Calculated properties

* Ca2Ir2Al in Immm, -0.75% uniaxial strain along [001]: DFT (PBEsol) density of electronic states g(E) within roughly 0.2 eV on either side of the Fermi level 0.429 states/eV per atom, energy relative to the unstrained structure 0.394 meV atom⁻¹, uniaxial stress (tension positive) -0.825 GPa